Simulation summary

1. clean (111) surface of platinum, reaction Ru(tmm)(CO)3 → C7H5O3Ru* + H* (by C-H scission; Ru(tmm)(CO)3 = tricarbonyl(trimethylenemethane)ruthenium) at a full inhibitor layer of pyridine (bound by pyridine → C5H4N* + ½ H2; 4.2 per nm²), supercell area 1.67 nm², p_gas = 10 Pa: transition-state theory on rev-vdW-DF2//r2SCAN+rVV10 (remark: not checked against measurements; assumes that the H is carried off; the inhibitors move aside, over an unknown barrier; with estimated vibrations) log10 of the net turnover frequency in s⁻¹ at 150 °C, neglecting competing reactions -20.7, log10 of the net turnover frequency in s⁻¹ at 250 °C, neglecting competing reactions -17.1, log10 of the net turnover frequency in s⁻¹ at 350 °C, neglecting competing reactions -14.6